Calculations on OH on the Ti-ended clean TiN(111) slab (molecular adsorption, coverage 1.08 nm⁻²) with RPBE (remark: the slab's magnetism is unchecked; at best metastable, as a reacted form is lower in r2SCAN+rVV10) yield a shortest adsorbate–surface O–Ti distance of 2.17 Å.